Computed values

With PBE, we obtain for a Mo substitutional on Mn in CsCl-type VMn (25% Mo-doped) a density of states within about 0.4 eV of the Fermi energy of 0.568 states/eV per atom, a spin polarization around the Fermi energy of -14.31 % and a net spin magnetization integrated over the cell of 0.590 μB. With PBEsol, we obtain for ordered Na0.75Li0.25S in P-6m2, hexagonal a cell parameter a of 4.316 Å, a c lattice constant of 10.15 Å, a density of 2.070 g/cm3, an average nearest-neighbour interatomic distance of 2.477 Å and a shortest interatomic distance d_min of 2.141 Å. With PBEsol, we obtain for Ca2HfGeO6 in Fm-3m a computed band gap of 4.48 eV. Calculations on CoPtPdNi in P4mm, tetragonal with PET-OMat-S (machine-learned potential) yield a C44 of 106.4 GPa, a Poisson's ratio (Hill) of 0.289, an aggregate compressional wave velocity VP of 4.641 km s⁻¹, a shear sound speed (polycrystalline) of 2.527 km s⁻¹ and a Debye temperature from elastic constants of 354.2 K. With PBEsol, we obtain for a (100) slab of Cu2Zn in I4/mmm, tetragonal (film 3.9 angstroms in thickness) a work function Φ of 4.26 eV. With PBE, we obtain for NbSb3O10 in Cm, monoclinic (remark: doubtful: it includes the strain energy of another functional's geometry) a heat of formation of -1.56 eV per atom. With r2SCAN, we obtain for a (11-20) slab of ordered Mg0.5Zn0.5S0.75Se0.25 in P3m1, trigonal (film 3.9 angstroms in thickness) a conduction band minimum below the vacuum level of 2.89 eV. Calculations on the (010) surface of Zn2SSe in Cm (3.9 Å film) with PBEsol yield an average nearest-neighbour interatomic distance of 2.274 Å, a z_max − z_min of the slab's atomic positions of 2.662 Å and a shortest interatomic distance d_min of 2.238 Å. With PBE, we obtain for Ge2Sb2Se2TeS2 in Cm a mean bond length at the Te site for 5-fold coordination of 3.005 Å and a mean bond length at the S site for 5-fold coordination of 2.903 Å. Calculations on a 2D sheet of NbS2I2 with MS2 yield a conduction band minimum below the vacuum level of 3.95 eV. With PBEsol, we obtain for PdCuIn4 in I422, tetragonal an average volume per atom of 19.6 Å³/atom. Calculations on neutral interstitial O in ordered In0.25Ga0.75S in P3m1, trigonal (32-atom supercell, elemental reference states) with PBE+D4 (remark: doubtful: it includes the strain energy of another functional's geometry) yield an energy of formation of -2.34 eV. With PBEsol+D3, we obtain for a (100) slab of In3P2As in I-4m2, tetragonal (film 4.3 angstroms in thickness) (remark: doubtful: it includes the strain energy of another functional's geometry) an E_surf of 0.67 J/m². Calculations on an O substitutional on N (site 1 of 2) in Ta3CN2 in Cm, monoclinic (substituted fraction x = 1/12) with r2SCAN yield an energy of substitution of -1.75 eV. Calculations on LaBiScAlO6 in I-4, tetragonal with PBEsol yield a heat of formation of -2.90 eV per atom. With PBEsol, we obtain for ordered Ti0.6Zr0.4N in C2/m, monoclinic a heat of formation of -1.87 eV per atom. Calculations on Sn2GeZnO4 in Pm with r²SCAN+rVV10 yield an electron effective mass of 0.55 m0. Calculations on neutral antisite Co on the Si sublattice in FeSi-type CoSi (32-atom supercell) with PBE (remark: doubtful: the moment doesn't fit the electron count, so bands are partly filled on this k-mesh) yield a net spin magnetization integrated over the cell of 4.408 μB and a largest atomic spin magnetic moment of 1.726 μB. With PBE, we obtain for a (110) slab of CsRbPtCl6 in F-43m, cubic (film 14.7 angstroms in thickness) an average nearest-neighbour interatomic distance of 2.615 Å, a z_max − z_min of the slab's atomic positions of 14.16 Å and a shortest interatomic distance d_min of 2.338 Å. With optB86b-vdW, we obtain for WMoS2Te2 in P-6m2 a computed HOMO-LUMO gap of 0.000 eV. Calculations on a 2D sheet of SnBiInTe4 in R3m, rhombohedral (N = 2 layers) with rev-vdW-DF2 (remark: doubtful) yield a conduction band minimum below the vacuum level of 4.72 eV. Calculations on WMoIrCu5 in Amm2 with vdW-DF-cx (remark: doubtful: it includes the strain energy of another functional's geometry) yield a heat of formation of 0.24 eV per atom. With PBE, we obtain for a Si substitutional on Al in MgAl2 in I41/amd, tetragonal (+1.5% (001) epitaxial strain, dopant fraction 1/16) (remark: doubtful: it includes the strain energy of another functional's geometry) an energy of substitution of 0.18 eV. Calculations on a (100) slab of IrCoGeSi in P21, monoclinic (film 9.4 angstroms in thickness) with PBE yield an average nearest-neighbour interatomic distance of 2.388 Å, a z_max − z_min of the slab's atomic positions of 7.966 Å and a shortest interatomic distance d_min of 2.343 Å.